Computed values

When cubic pyrochlore scandium pyrogermanate is calculated with HSEsol, the heat of formation is -2.76 eV/atom.
We ran DFT-PBEsol on Nb2Cu (Fmmm) and found that its heat of formation is 0.03 eV/atom.
We ran HSEsol on Tl24Zn7SnCl40 (Cm) (no spin) and found that its heat of formation is -1.13 eV/atom.
When La2Ni3Ge (P-6m2) is calculated with DFT (r2SCAN), the heat of formation is -0.50 eV/atom.